Computed values

NiAl (space group Pm-3m), constant hydrostatic P = −2 GPa, tension ∥ [100], other σij relaxed, σ and ε referenced to the state under P alone
functional: r²SCAN
remark: past the first instability in r2SCAN
strain enthalpy at 55% tensile strain: 663.0 meV/atom
strain enthalpy at 57.5% tensile strain: 723.9 meV/atom
strain enthalpy at 60% tensile strain: 785.2 meV/atom
strain enthalpy at 62.5% tensile strain: 846.4 meV/atom
strain enthalpy at 65% tensile strain: 907.1 meV/atom
strain enthalpy at 67.5% tensile strain: 966.7 meV/atom

the aqueous cleavage of the Si-Ge bond of SiH(OH)2-GeH3 (a cluster model of SiGe) by OH⁻ with N(CH3)4⁺, 3 further explicit waters, etchant at 1 mol/L, its parts already together, associative path
functional: ωB97M-V/SMD//B3LYP-D4
remark: this method missed its lab check; ωB97M-V's barriers for Ge and SiGe are far above those from measured etch rates
gas-phase electronic contribution to the activation free energy at 25 °C: 28.6 kJ/mol
implicit solvation contribution to the free energy barrier at 25 °C: 26.5 kJ/mol
zero-point energy contribution to the Gibbs free energy of activation at 25 °C: -8.5 kJ/mol
thermal correction to ΔH‡ at 25 °C (ZPE not included): -1.3 kJ/mol
entropic contribution (−TΔS‡) to the Gibbs free energy of activation at 25 °C: -0.5 kJ/mol

amorphous In-Ga-Zn-O (In:Ga:Zn = 3:2:1), O atom (neighbours Zn at 1.98 Å (which has 4 O), In at 2.11 Å (5 O), In at 2.24 Å (5 O), In at 2.26 Å (5 O); 2.55 Å from the defect) at an O vacancy holding one H (charge -1; as H on metal; the missing O was bonded to 1 In, 1 Ga and 2 Zn; nearest metals Ga at 1.8 Å, Zn at 2.1 Å, In at 2.4 Å, Zn at 2.7 Å and Ga at 3.2 Å)
functional: r²SCAN
remark: not checked against measurements; a learned potential made the glass; it may ionize in a larger cell; metals trap two of the electrons, and in HSE06 such forms are almost never as stable as charge +1; without the cell's charged background, about 0.2 eV higher per unit of positive charge; with the core hole its sign may differ
initial-state O 1s core-level binding energy shift relative to the O average in the defect-free film: 0.38 eV
initial-state O 1s core-level binding energy shift relative to the same atom in the defect-free structure: 0.45 eV

W36Si24C40 with an amorphous structure, formed by rapid cooling of the melt
functional: GGA-PBEsol
remark: some light atoms bonded to each other; a learned potential made the glass
gravimetric density: 10.6 g cm⁻³

Si(111), with one OH on each top Si atom, etch step (*Si)3Si(OH) + H2O(g) → (*Si)2Si(OH)2 + *SiH (H2O breaking the Si-Si back bond), 1.15 nm² cell
functional: HSE06-D3(BJ)//r2SCAN+rVV10
remark: its k-points omit Γ, so the gap may be too wide
computed initial thin-slab band gap including surface states: 1.74 eV
highest occupied orbital energy of the initial slab on the absolute vacuum scale: -4.92 eV
lowest unoccupied level of the slab relative to the vacuum level before reaction: -3.18 eV
computed HOMO–LUMO gap of the thin slab at the transition state, including surface states: 1.62 eV
computed bandgap of the thin slab with surface states in the adsorbed-product configuration: 1.74 eV

2H-phase WSe2 (P63/mmc) with 4.17% Fe-for-W substitution (dopant concentration 6.7×10²⁰ cm⁻³), bulk layered host, neutral dopant superlattice, pristine r2SCAN+rVV10 lattice constants, dopant site symmetry -6m2, without spin-orbit coupling
functional: TASK on r2SCAN+rVV10 geometries
remark: not checked against measurements; another form is close in energy, and other methods may prefer it
change in CBM energy due to doping, with the host atom cores as reference: 0.047 eV
remaining spectral weight at the bottom of the conduction band: 83 %
proportion of the CBM wavefunction residing on Fe: 5.5 %
Ec(minority spin) − Ec(majority spin): -0.122 eV

aq. HO2⁻ oxidation of Si(GeH3)(OH)2-GeH3 (Si-Ge bond, cluster model for SiGe), multistep oxidation in 1 M etchant with 6 extra explicit solvent waters
functional: LC-ωPBE-D3(BJ)/SMD//B3LYP-D4
remark: this method missed its lab check
ΔGRC relative to isolated reactants (T = 25 °C): -15.3 kJ/mol
ΔG of TS1 for Si-O bond formation at 25 °C with respect to the separate reactants: 30.9 kJ/mol
G(adduct intermediate) − G(separated reactants) at 25 °C: 9.7 kJ/mol
free energy of the second transition state (formation of the Ge-O bond, cleavage of the Si-Ge and O-O bonds and hydrogen transfer) with respect to the isolated reactants at 25 °C: 47.5 kJ/mol
Gibbs free energy of the product complex relative to the separated reactants at 25 °C: -466.5 kJ/mol

h-BN (space group P63/mmc), complex of a B vacancy defect and a Si-for-B substitution, at the experimental lattice parameters, charge state 0
functional: r²SCAN
remark: such values missed their lab check
defect-induced change in the 1s binding energy of one nitrogen atom 0.9 Å from the center of the defect (initial-state model, relative to the perfect crystal): 2.77 eV
defect-induced change in the 1s binding energy of one nitrogen atom 1.9 Å from the center of the defect (initial-state model, relative to the perfect crystal): 1.28 eV
defect-induced change in the 1s binding energy of one nitrogen atom 2.0 Å from the center of the defect (initial-state model, relative to the perfect crystal): 0.14 eV
defect-induced change in the 1s binding energy of one nitrogen atom 2.2 Å from the center of the defect (initial-state model, relative to the perfect crystal): 1.89 eV
defect-induced change in the 1s binding energy of one nitrogen atom 2.8 Å from the center of the defect (initial-state model, relative to the perfect crystal): -0.46 eV
defect-induced change in the 1s binding energy of one nitrogen atom 3.3 Å from the center of the defect (initial-state model, relative to the perfect crystal): -0.34 eV

amorphous In-Ga-Zn-O (In:Ga:Zn = 1:2:1), O atom (bonded to 1 In, 2 Ga and 1 Zn; 3.84 Å from the defect) at an O vacancy (charge +2; the missing O was bonded to 1 In and 2 Zn; nearest metals Zn at 2.0 Å, In at 2.0 Å, Zn at 2.1 Å, Ga at 3.5 Å and In at 3.7 Å)
functional: r²SCAN
remark: not checked against measurements; a learned potential made the glass; includes a lasting rearrangement of the glass; without the cell's charged background, about 0.2 eV higher per unit of positive charge; with the core hole its sign may differ
initial-state O 1s core-level binding energy shift relative to the O average in the defect-free film: 0.49 eV
initial-state O 1s core-level binding energy shift relative to the same atom in the defect-free structure: 0.28 eV

regular Si-Si bond plus O near the Si4O5N2-on-Si(001) interface, 0.1 Å from interface 2 on the amorphous Si4O5N2 side
functional: r²SCAN
remark: one site in one model; a lower state of another sort isn't counted; the defect moves or rebonds away from this site; not checked against measurements
binding energy of O relative to a free O atom (positive if bound), charge state 0 before and after binding: 6.33 eV
binding energy Eb with respect to a free O atom (EF at the Si VBM, Eb > 0 if bound): 6.33 eV
energy gained on binding a free oxygen atom when the Fermi level lies at silicon mid-gap: 6.33 eV
O detachment energy to a free atom (electron chemical potential at the Si conduction band bottom, positive if bound): 6.33 eV

Hf (space group P63/mmc), cleavage on the (0001) plane, cut between atomic planes 2.52 Å apart
functional: r²SCAN
remark: r2SCAN probably overstates the clean faces' magnetism
largest local moment μ_max for a cleavage gap opened by 1.9 Å without relaxation: 0.27 μB
largest local moment μ_max for a cleavage gap opened by 2.6 Å without relaxation: 0.38 μB
largest local moment μ_max for a cleavage gap opened by 3.6 Å without relaxation: 0.44 μB
maximum local magnetic moment at large rigid separation: 0.47 μB

V_O near the Al2O3/InAs(001) interface (In-terminated InAs), 0.4 Å into the amorphous Al2O3 from interface 1, the upper cation-terminated (001) face of InAs against Al2O3, total charge +1, reaction: H in the O vacancy → the vacancy + H on a nearby anion
functional: HSE06 + transition-state theory with a kT/h prefactor
remark: one path at one site in one model; an end point may not be fully relaxed; not checked against measurements
log10 of the ZPE-corrected forward rate constant in s⁻¹ at 125 °C: -8.2
log10 of the ZPE-corrected forward rate constant in s⁻¹ at 400 °C: 0.7
zero-point-corrected log10 of the reverse reaction rate in s⁻¹ at 125 °C: 1.2
zero-point-corrected log10 of the reverse reaction rate in s⁻¹ at 400 °C: 6.2